SiO2(101) (α-cristobalite, single SiOH: 4.9 nm⁻²), surface O atom (bonded to H and Si, and to Hf of the adsorbate; 0.2 Å above the adsorbate-free surface's top heavy atom) beside intact adsorbed HfCl4, θ = 0.61 nm⁻² by PBEsol ΔSCF on r²SCAN+rVV10 geometries (remark: its lab check passed, but had no case like this) -> binding energy Eb of the oxygen 1s level with respect to the vacuum level of the surface without adsorbates (calibrated to one measured line) 539.85 eV, XPS chemical shift of O 1s from the substrate component 1.91 eV
TiN(111), with a full layer of O in the places of the next N, and H on one O in three, O atom (bonded to Ru, and to Ti of the surface; one of 2 alike) of intact adsorbed RuO4, coverage 1.08 per nm² by r²SCAN ΔSCF on r²SCAN+rVV10 geometries (remark: its lab check passed, but had no case like this; an idealized termination; partly dissociated, with a bond stretched by over 18%; a bond of the surface opens) -> BE(O 1s) relative to the Fermi edge with single-line experimental calibration 529.98 eV